DFT results

## Ca2Rh3Bi in R-3m
DFT (r2SCAN) results
unscreened plasma energy of the conduction electrons: 3.56 eV
lowest bare plasma energy over all polarisations: 3.12 eV
lowest volume plasmon energy Ep: 9.24 eV
plasmonic quality factor −ε1/ε2 at 633 nm: 0.70
solar absorptance of an opaque sample: 38 %
VLT (10 nm film): 34 %

## Au1 Zn1 in P2/m, monoclinic
DFT (r2SCAN) results
unscreened plasma energy of the conduction electrons: 9.40 eV
lowest bare plasma energy over all polarisations: 9.22 eV
plasmonic quality factor −ε1/ε2 at 633 nm: 1.0
solar absorptance of an opaque sample: 18 %
VLT (10 nm film): 27 %
width of the hyperbolic frequency range: 0.00 eV

## MnPtGa in P-6m2
DFT (r2SCAN) results
unscreened plasma energy of the conduction electrons: 6.03 eV
lowest bare plasma energy over all polarisations: 5.13 eV
lowest volume plasmon energy Ep: 14.55 eV
solar absorptance of an opaque sample: 42 %
VLT (10 nm film): 28 %
width of the hyperbolic frequency range: 0.00 eV

## Pb3 Sr1 in Pm-3m, cubic
DFT (r2SCAN) results
unscreened plasma energy of the conduction electrons: 4.36 eV
lowest volume plasmon energy Ep: 11.82 eV
plasmonic quality factor −ε1/ε2 at 633 nm: 1.8
solar absorptance of an opaque sample: 18 %
VLT (10 nm film): 23 %
interband ε2 averaged over 800–2500 nm: 87

## TiPd4Pt in Cmmm
DFT (r2SCAN) results
unscreened plasma energy of the conduction electrons: 4.35 eV
lowest bare plasma energy over all polarisations: 4.01 eV
lowest volume plasmon energy Ep: 8.75 eV
plasmonic quality factor −ε1/ε2 at 633 nm: 0.16
solar absorptance of an opaque sample: 35 %
VLT (10 nm film): 11 %

## Rh8In in I4/mmm
DFT (r2SCAN) results
unscreened plasma energy of the conduction electrons: 4.57 eV
lowest bare plasma energy over all polarisations: 4.45 eV
lowest volume plasmon energy Ep: 21.93 eV
plasmonic quality factor −ε1/ε2 at 633 nm: 0.77
solar absorptance of an opaque sample: 22 %
VLT (10 nm film): 13 %

## Ge2 La3 Ni3 in Cmcm, orthorhombic
DFT (r2SCAN) results
unscreened plasma energy of the conduction electrons: 2.01 eV
lowest bare plasma energy over all polarisations: 1.55 eV
lowest volume plasmon energy Ep: 12.76 eV
plasmonic quality factor −ε1/ε2 at 633 nm: 0.05
solar absorptance of an opaque sample: 45 %
VLT (10 nm film): 29 %

## Cr1 Ir2 Zn2 in I4/mmm, tetragonal
DFT (r2SCAN) results
unscreened plasma energy of the conduction electrons: 3.01 eV
lowest bare plasma energy over all polarisations: 2.90 eV
lowest volume plasmon energy Ep: 19.05 eV
solar absorptance of an opaque sample: 43 %
VLT (10 nm film): 11 %
width of the hyperbolic frequency range: 0.00 eV

## In1 Pd1 Ti2 in P4/mmm, tetragonal
DFT (r2SCAN) results
unscreened plasma energy of the conduction electrons: 4.25 eV
lowest bare plasma energy over all polarisations: 3.64 eV
lowest volume plasmon energy Ep: 12.95 eV
plasmonic quality factor −ε1/ε2 at 633 nm: 0.02
solar absorptance of an opaque sample: 43 %
VLT (10 nm film): 28 %

## Au1 Cd1 Sr1 in Pnma, orthorhombic
DFT (r2SCAN) results
unscreened plasma energy of the conduction electrons: 4.00 eV
lowest bare plasma energy over all polarisations: 3.66 eV
lowest volume plasmon energy Ep: 7.64 eV
plasmonic quality factor −ε1/ε2 at 633 nm: 0.42
solar absorptance of an opaque sample: 37 %
VLT (10 nm film): 32 %

## LaBiSb in Cmcm
r2SCAN+rVV10 results
unscreened plasma energy of the conduction electrons: 4.99 eV
lowest bare plasma energy over all polarisations: 2.82 eV
lowest volume plasmon energy Ep: 13.98 eV
solar absorptance of an opaque sample: 44 %
VLT (10 nm film): 24 %
width of the hyperbolic frequency range: 0.00 eV

## Ca2 Ge4 Ni3 Rh1 in P-4m2, tetragonal
DFT (r2SCAN) results
unscreened plasma energy of the conduction electrons: 4.31 eV
lowest bare plasma energy over all polarisations: 2.90 eV
lowest volume plasmon energy Ep: 15.80 eV
plasmonic quality factor −ε1/ε2 at 633 nm: 0.56
solar absorptance of an opaque sample: 37 %
VLT (10 nm film): 36 %